crystal; symmetry; system; functional; remark; calculated electronic band gap [eV]; expt.
KNaBa2Br6; R3; -; HISS; -; 6.19; -
Al7 As2 Sb5; R3m; +1% uniaxial strain along [11-20]; BEEF-vdW; -; 0.43; -
As2 La3 N1; Immm; -; hybrid DFT (HSE06); -; 0.00; -
chalcopyrite CuAlTe2; -; -; hybrid DFT (HSE06); -; 2.20; band gap = 2.06 eV (chalcopyrite, 300 K)
hafnium titanium carbide (HfTi2C2); Immm; -; r2SCAN+SOC; -; 0.00; -
zinc telluride (ZnTe); F-43m; -; evGW0@r2SCAN; -; 2.55; band gap = 2.26 eV (cubic, 300 K)
In6NP2As3; P3m1; -1% biaxial strain in the (0001) plane; hybrid DFT (HSE06); -; 0.00; -
barium strontium magnesium arsenide (BaSrMgAs2); Cmc2_1; -; DD-PBE0; -; 1.60; -
ScTaO4; I-4m2; -; hybrid DFT (HSE06); -; 4.31; -
Li3UO4; I4/mmm; +3% uniaxial strain along [100], other dimensions held; hybrid DFT (HSE06); -; 3.46; -
Rb-Mg-Bi compound RbMgBi; P4/nmm; -; CAM-B3LYP; -; 3.23; -
Ag2 O6 Te1 Zr1; R3; -; hybrid DFT (HSE06); -; 2.60; -
chalcopyrite-type BeSiP2; -; -; hybrid DFT (HSE06); -; 1.89; -
ordered BaS0.5Se0.5; R-3m; -; HISS+SOC; -; 3.04; -
Bi2CrAlO6; R3; on the lattice of Bi2CrGaO6; B3PW91; -; 3.95; -
Hf2Ti2CN3; P-3m1; -; hybrid DFT (HSE06); -; 0.00; -
ordered As2Se1.5Te1.5; Cm; -3% biaxial strain in the (100) plane; rVV10; -; 0.42; unstrained As2Se1.5Te1.5 (alloy, amorphous): optical gap = 0.94 eV (optical absorption edge)
C3 Cr1 Si1 Ta1; P3m1; -; r2SCAN+SOC; -; 0.00; -
In5As4P; Imm2; -; hybrid DFT (HSE06); -; 0.53; -
ordered Hf0.5Ti0.5PdCuAl; P-4m2; -; SCAN; -; 0.00; -
ordered BaHf0.5Zr0.5O3; Fm-3m; -; DFT (r2SCAN); -; 3.91; -
ordered GaP0.2As0.2Sb0.6; R3m; +1.6% biaxial strain in the (10-10) plane, other dimensions held; DFT-PBEsol; -; 0.00; -
gold tin arsenide (AuSnAs); C2; -; hybrid DFT (HSE06); -; 0.26; -
C3 O8 Si1; C2; -; hybrid DFT (HSE06); -; 8.99; -
O; P42/mnm; at 1.5 GPa; HISS; -; 4.72; -
AlGa11; Cm; -; DFT (r2SCAN); -; 0.00; -
Ni-Sn compound Ni3Sn4; C2/m; +3.6% shear strain between [010] and [100]; hybrid DFT (HSE06); -; 0.00; unstrained Ni3Sn4 (C2/m): band gap = 0 eV (metallic, no gap)
KLaPo2; P63/mmc; -; PBEsol+SOC; -; 0.70; -
InAl2Bi3; Imm2; on the lattice of InAl2Sb3; DFT-PBEsol; -; 0.00; -
Ti-Cu-Zn compound Ti2CuZn; Cmmm; -; hybrid DFT (HSE06); -; 0.00; -
vanadium titanium oxide (V2TiO5); Cmcm; on the lattice of Al2TiO5; hybrid DFT (HSE06); doubtful; 1.20; -
francium rubidium silver telluride (FrRbAg2Te2); P-3m1; +1.12% shear strain between [11-20] and [1-100]; hybrid DFT (HSE06); -; 1.17; -